First-principles data

Formula  Symmetry  System  Functional  Remark  Formation energy [eV]
Ag5IrSc6  C2/m, #12  neutral antisite iridium on the silver sublattice (Ir_Ag) (site 2 of 3), 36-atom cell, from the pure elements  r²SCAN  -  -1.76
CaCuIn  P31m, #157  neutral copper vacancy (V_Cu) (next to 3 Ca and 6 In), 27-atom cell, from the pure elements  r2SCAN+SOC  -  0.33
Sc3S4  I4/mmm  neutral Sc vacancy (site 2 of 2), 35-atom cell, Sc-rich  PET-OMAD-S (machine-learned potential)  -  3.50
SnZr2  I4/mcm, #140  neutral zirconium vacancy (V_Zr), 24-atom cell, Zr-rich  r2SCAN+SOC  -  3.32
ordered In0.6Al0.4Sb  Cm, #8  neutral antisite indium on the antimony sublattice (In_Sb) (site 3 of 3), 30-atom cell, from the pure elements  HSE06  doubtful: it includes the strain energy of another functional's geometry  2.30
Ba2GaPd4Zn3  P-4m2, #115  neutral native gallium interstitial (Ga_i), 30-atom cell, from the pure elements  HSE06  doubtful: it includes the strain energy of another functional's geometry  1.05
CuMnSe3Sr  P2_1/m, #11  neutral selenium vacancy (V_Se) (next to 3 Mn), 24-atom cell, from the pure elements  r²SCAN  -  1.15
Ir2PdY3  Cmmm, #65  neutral antisite palladium on the yttrium sublattice (Pd_Y) (8-fold site), 24-atom cell, from the pure elements  r²SCAN  -  1.75
LaN3TaZr  P2_1/m, #11  neutral antisite lanthanum on the zirconium sublattice (La_Zr), 24-atom cell, from the pure elements  PBEsol  -  2.08
CrMgO7P2  C2, #5  neutral oxygen vacancy (V_O) (site 3 of 4), 33-atom cell, from the pure elements  r²SCAN  -  4.57
BCaFe  P4/nmm, #129  neutral native calcium interstitial (Ca_i), 24-atom cell, from the pure elements  HSE06  doubtful: it includes the strain energy of another functional's geometry  3.47
MgZnGa2Al2O8  Imm2  neutral O vacancy (next to 2 Al, 1 Ga and 1 Mg), 28-atom cell, from the pure elements  SevenNet-0+D3(BJ) (machine-learned potential)  -  7.01
CdZn3S2Se2  R3m  neutral Zn vacancy (next to 4 S), 32-atom cell, from the pure elements  r2SCAN+D4  -  4.39
Pt2RhZn4  I4/mmm, #139  neutral rhodium vacancy (V_Rh), 28-atom cell, from the pure elements  r2SCAN-L  doubtful: it includes the strain energy of another functional's geometry  1.73
BGa3N3P  P3m1, #156  neutral phosphorus vacancy (V_P), 32-atom cell, from the pure elements  r2SCAN+D4  -  3.95
melilite-type Ge2MnO7Sr2  -  neutral oxygen vacancy (V_O) (site 1 of 3), 48-atom cell, from the pure elements  r2SCAN+rVV10  doubtful: it includes the strain energy of another functional's geometry  3.81